With LAK on r²SCAN+rVV10 geometries, we obtain for 2H-MoSe2 (P63/mmc) with Fe on 4.17% of the Mo sites (6.7×10²⁰ cm⁻³) (bulk layered crystal, periodic array of neutral dopants, at the undoped r2SCAN+rVV10 lattice, site symmetry mm2, no spin-orbit coupling) (remark: not checked against measurements; another form is close in energy, and other methods may prefer it) a mean energy of the minority-spin Fe d level in the conduction band (above the valence band edge) of 1.23 eV, a bottom of the minority-spin Fe d level in the conduction band (above the valence band edge) of 0.75 eV, a top of the minority-spin Fe d level in the conduction band (above the valence band edge) of 1.91 eV, a filling of the minority-spin Fe d level in the conduction band of 0.0 % and a share on Fe of the minority-spin Fe d level in the conduction band of 44 %.